Computed values

Calculations on CsLaNF (space group R3m) (uniaxially strained by -1.5% along [112̄0]) with PBE+D3(BJ) yield a volume per atom of 22 Å3/atom.

With PBE+D3, we obtain for 14H-SiC (space group P3m1) (+1.5% biaxial strain parallel to (101̄0), zero out-of-plane strain) a calculated smallest direct gap of 2.965 eV. As measured, unstrained SiC (cubic, F-43m) has a smallest direct gap of 6.0 eV (300 K).

With GGA-PBE, we obtain for L12-ordered AuNi₃ (remark: without LO-TO splitting) a highest phonon wavenumber at q = 0 (without LO–TO splitting) of 238 cm⁻¹.

With GGA-PBE, we obtain for ordered Mg₀.₂₅Cd₀.₇₅S (space group Amm2) a formation energy per atom of -0.8 eV/atom.

With MACE-MPA-0 (machine-learned potential), we obtain for α-quartz-type CO₂ a relative total energy (P6222 phase taken as zero) of -188.5 meV per atom.

Calculations on ZnSnO₃ (space group C2/m) ((100) biaxial strain, ε = +1.6%) with rigid-ion Morse (force field) yield a volume per atom of 12 Å3/atom.

With GGA-PBEsol, we obtain for TiP (space group P63/mmc) a density of states N(E) averaged over approximately EF ± 0.4 eV of 0.843 states/eV per atom, a DOS spin polarization near EF of 3.04 % and a largest on-site spin moment of 0.126 μB.

Calculations on cubic BaZrO₃ (space group Pm3̄m) (at 4 GPa) with GGA-PBEsol (remark: doubtful) yield a second-order elastic constant C11 of 358.1 GPa.